Q: What does r2SCAN+D3(BJ)-ATM give for C substituting for O (next to 2 Zr) in Ruddlesden-Popper Ba2ZrO4 in I4/mmm (1 in 20)?
A: The substitutional energy is 9.08 eV.

Task: estimate the r2SCAN0 result for a neutral Y vacancy in K$_2$YScTe$_4$ in P2/m, monoclinic (32 atoms/cell) (remark: doubtful).
Answer: total spin magnetic moment of the cell 1 μB

Task: estimate the DFT-PBEsol result for Sc$_6$AlGaO in F$\bar{4}$3m, cubic.
Answer: E$_{form}$ -0.99 eV per atom

Task: estimate the DFT-PBEsol result for Mg$_2$CdZnSe$_4$ (100) in I$\bar{4}$2m, tetragonal (11.8 Å thick film).
Answer: electron affinity (EA) 5.30 eV

Task: estimate the DFT-r2SCAN result for a neutral Ca-on-Ir antisite in CaMg4Ir in Pmma (24-atom cell).
Answer: average nearest-neighbor outward relaxation at the defect site 0.274 Å and maximum change in position of a host atom 0.585 Å

Q: What does GW (G0W0@r2SCAN) give for a neutral H vacancy (site 3 of 5) in InNH$_5$OF$_4$ in P$\bar{1}$, triclinic (24 atoms/cell) (remark: doubtful)?
A: The theoretical maximum gap around the Fermi energy is 5.497 eV.

Q: What does OFR2 give for a vanadium substitutional on Mg (3-fold site) in Mg$_3$BN$_3$ in P6$_3$/mmc, hexagonal (substituted fraction x = 1/24) (remark: doubtful: the moment doesn't fit the electron count, so bands are partly filled on this k-mesh)?
A: The total spin magnetic moment of the cell is 2.875 μB and the maximum local spin moment is 2.136 μB.

Q: What does rVV10 give for a 2D form of alpha-ZrI$_2$ (4L) (remark: doubtful: the gap is so narrow that the bands may be inverted)?
A: The hole conductivity effective mass (directional harmonic mean) is 0.795 m0.